Simulation summary

Compound & Symmetry & Theory & Remark & Energy of mixing ΔE_mix (reference states: In2GaAs2Sb and In2GaP2Sb, both in space group Cm) [meV atom⁻¹] \\
\hline
In2GaAsPSb & P1 & LDA & doubtful: it includes the strain energy of another functional's geometry & -3.596 \\